1. wurtzite AlN, Be-on-Al substitution adjacent to a C-on-N substitution, charge +1, spin 1/2, about Cs symmetry, nucleus: N with 4 Al at 1.85 to 1.91 Å, 3.16 Å from the atom with the most spin, mean of 2 alike: HSE06 (remark: this charge is never the stable one) isotropic hyperfine parameter A_iso of ¹⁴N 6.04 MHz, ¹⁴N anisotropic hyperfine constant b (A∥ = a + 2b) 2.06 MHz, ¹⁴N NQCC -0.37 MHz, asymmetry of the EFG tensor 0.70, integrated spin magnetization in the atom's Voronoi volume 0.037 electrons, site-projected net spin of s character (PAW sphere) 0.003 electrons
2. wurtzite GaN in P6₃mc, No. 186, Sc-on-Ga substitution adjacent to the Ga vacancy, charge -2, spin 1/2, about C1 symmetry, nucleus: N with 3 Ga at 1.92 to 1.93 Å, with the most spin: r²SCAN on HSE06 geometries (remark: in a test radical the isotropic part was over 25% off the all-electron value) isotropic hyperfine parameter A_iso of ¹⁴N 60.9 MHz, ¹⁴N anisotropic hyperfine constant b (A∥ = a + 2b) 36.8 MHz
3. BN in F-43m, Si on B's site next to interstitial H, charge +1, spin 1/2, about C3v symmetry, nucleus: N with 4 B at 1.56 to 1.60 Å and 1 H at 1.79 Å, 1.79 Å from the atom with the most spin, mean of 3 alike: DD-PBE0 on HSE06 geometries (remark: this charge is never the stable one) isotropic hyperfine parameter A_iso of ¹⁴N 18.2 MHz, ¹⁴N anisotropic hyperfine constant b (A∥ = a + 2b) 3.33 MHz, ¹⁴N NQCC -0.41 MHz, integrated spin magnetization in the atom's Voronoi volume 0.054 electrons
4. sinoite (Si₂N₂O), Co-on-Si substitution, charge 0, spin 5/2, about C1 symmetry, nucleus: N with 2 Si at 1.71 to 1.72 Å and 1 Co at 1.84 Å, 1.84 Å from the atom with the most spin: HSE06 isotropic hyperfine parameter A_iso of ¹⁴N 10.0 MHz, ¹⁴N anisotropic hyperfine constant b (A∥ = a + 2b) -2.12 MHz, integrated spin magnetization in the atom's Voronoi volume 0.424 electrons, site-projected net spin of s character (PAW sphere) 0.021 electrons, p-projected spin magnetization within the atom's PAW sphere 0.282 electrons
5. β-Si₃N₄, Hg-on-Si substitution, charge 0, spin 1, about Cs symmetry, nucleus: N with 2 Si at 1.65 to 1.67 Å and 1 Hg at 2.04 Å, 3.45 Å from the atom with the most spin, mean of 2 alike: DD-PBE0 on HSE06 geometries isotropic hyperfine parameter A_iso of ¹⁴N 2.05 MHz, ¹⁴N anisotropic hyperfine constant b (A∥ = a + 2b) 2.18 MHz, ¹⁴N NQCC -2.20 MHz, integrated spin magnetization in the atom's Voronoi volume 0.081 electrons
6. rutile GeO2 in P42/mnm, F on O's site next to N on O's site, charge +1, spin 1/2, about C2v symmetry, nucleus: N with 3 Ge at 1.89 to 1.97 Å, part of the defect and with the most spin: DD-PBE0 on HSE06 geometries isotropic hyperfine parameter A_iso of ¹⁴N 35.5 MHz, ¹⁴N anisotropic hyperfine constant b (A∥ = a + 2b) 42.7 MHz, ¹⁴N NQCC 3.52 MHz, integrated spin magnetization in the atom's Voronoi volume 0.895 electrons